We ran GGA-PBEsol on ScTaO2 [Pnnm] ((100) biaxial strain, ε = +1%) and found that its distance from oxygen to the furthest atom in its first coordination sphere is 2.252 angstrom and its out-of-plane strain ε_⊥ for the (100) orientation is -0.532 %.

We ran GGA-PBEsol on HfSn3O8 [Pmmm] (at 1.5 GPa) and found that its distance from oxygen to the furthest atom in its first coordination sphere is 2.207 angstrom and its (V − V_0)/V_0 is -0.656 %.

When InAlO3 [Cm] ((010) biaxial strain, ε = +2%) is calculated with GGA-PBE, the distance from oxygen to the furthest atom in its first coordination sphere is 2.142 angstrom and the out-of-plane strain ε_⊥ for the (010) orientation is -0.860 %.

We ran LDA on SnHfSiO6 [P2] ([010] axis strained uniaxially by -3%) and found that its distance from oxygen to the furthest atom in its first coordination sphere is 1.916 angstrom and its average lateral strain is 1.355 %.

When MgZnO2 [Cm] ([010] axis strained uniaxially by +4.5%) is calculated with GGA-PBE, the distance from oxygen to the furthest atom in its first coordination sphere is 2.030 angstrom and the average lateral strain is -1.669 %.

When HfNb3O8 [Immm] is calculated with r²SCAN, the distance from oxygen to the furthest atom in its first coordination sphere is 2.139 angstrom.

When monoclinic WO3 [P21/c] (at 4 GPa) is calculated with GGA-PBE, the distance from oxygen to the furthest atom in its first coordination sphere is 2.102 angstrom and the (V − V_0)/V_0 is -7.908 %.

We ran GGA-PBE on Ge2N2O [Cmc21] ((010) biaxial strain, ε = -2%) and found that its distance from oxygen to the furthest atom in its first coordination sphere is 1.788 angstrom and its out-of-plane strain ε_⊥ for the (010) orientation is 0.798 %.